Sn6SiC (space group P3m1) by r²SCAN (remark: without LO-TO splitting) => highest-frequency Γ mode without LO–TO splitting 532 cm⁻¹
Cd2STe (space group Pmn21), at 2 GPa by PET-OMAD-S (machine-learned potential) (remark: without LO-TO splitting) => highest-frequency Γ mode without LO–TO splitting 286 cm⁻¹
Sc2ZrN3 (space group No. 71) by HSE12s (remark: without LO-TO splitting) => highest-frequency Γ mode without LO–TO splitting 577 cm⁻¹
CaCu2Zn2 (space group No. 139) by PET-MAD-S 1.6 (machine-learned potential) (remark: without LO-TO splitting) => highest-frequency Γ mode without LO–TO splitting 219 cm⁻¹
MnFe2Ga (space group No. 225) by r²SCAN (remark: not the ground state; doubtful; without LO-TO splitting) => highest-frequency Γ mode without LO–TO splitting 272 cm⁻¹
BeCd3Se4 (space group No. 121) by r²SCAN (remark: without LO-TO splitting) => highest-frequency Γ mode without LO–TO splitting 442 cm⁻¹
MgHg6Se5Te2 (space group No. 160) by SevenNet-l3i5 (machine-learned potential) (remark: without LO-TO splitting) => highest-frequency Γ mode without LO–TO splitting 262 cm⁻¹
Ca2PF (space group No. 59), +1% biaxial strain in the (001) plane by MACE-MPA-0 (machine-learned potential) (remark: without LO-TO splitting) => highest-frequency Γ mode without LO–TO splitting 322 cm⁻¹
CdZn3Te4 (space group No. 115) by PET-MAD-S 1.6 (machine-learned potential) (remark: without LO-TO splitting) => highest-frequency Γ mode without LO–TO splitting 190 cm⁻¹
TaNbAsBi (space group No. 25) by PBEsol (remark: without LO-TO splitting) => highest-frequency Γ mode without LO–TO splitting 251 cm⁻¹
ZrMn2O6 (space group No. 162), at 2.5 GPa by MACE-MPA-0 (machine-learned potential) (remark: not the ground state; without LO-TO splitting) => highest-frequency Γ mode without LO–TO splitting 691 cm⁻¹
V2In (space group No. 139) by PBEsol (remark: without LO-TO splitting) => highest-frequency Γ mode without LO–TO splitting 297 cm⁻¹
CsIrS2 (space group No. 166) by vdW-DF-cx (remark: without LO-TO splitting) => highest-frequency Γ mode without LO–TO splitting 344 cm⁻¹
AcInS2 (space group No. 11) by r²SCAN (remark: without LO-TO splitting) => highest-frequency Γ mode without LO–TO splitting 276 cm⁻¹
KCdSbCl6 (space group No. 149) by PBEsol (remark: without LO-TO splitting) => highest-frequency Γ mode without LO–TO splitting 246 cm⁻¹
MgBi2O6 (space group No. 136), +3% uniaxial strain along [001], other dimensions held by PET-OMat-S+D3(BJ) (machine-learned potential) (remark: without LO-TO splitting) => highest-frequency Γ mode without LO–TO splitting 612 cm⁻¹
Mg4RhZn (space group No. 123) by PBEsol (remark: without LO-TO splitting) => highest-frequency Γ mode without LO–TO splitting 336 cm⁻¹
AlTe (space group No. 225), +1.5% uniaxial strain along [001], other dimensions held by r²SCAN (remark: without LO-TO splitting) => highest-frequency Γ mode without LO–TO splitting 129 cm⁻¹
InGaTe (space group No. 156) by r²SCAN (remark: without LO-TO splitting) => highest-frequency Γ mode without LO–TO splitting 134 cm⁻¹
ZrSn2S3Se3 (space group No. 156), -0.75% uniaxial strain along [11-20] by HSE06+D3(BJ) (remark: without LO-TO splitting) => highest-frequency Γ mode without LO–TO splitting 351 cm⁻¹
SiSTe (space group No. 166), -1.5% biaxial strain in the (0001) plane by rVV10 (remark: without LO-TO splitting) => highest-frequency Γ mode without LO–TO splitting 410 cm⁻¹
AgGaSSe (space group No. 12) by rVV10 (remark: without LO-TO splitting) => highest-frequency Γ mode without LO–TO splitting 363 cm⁻¹
K2YO6Br (space group Fm-3m) by MACE-MPA-0 (machine-learned potential) (remark: without LO-TO splitting) => highest-frequency Γ mode without LO–TO splitting 662 cm⁻¹
AgBi3S6 (space group P-1) by PBEsol (remark: without LO-TO splitting) => highest-frequency Γ mode without LO–TO splitting 333 cm⁻¹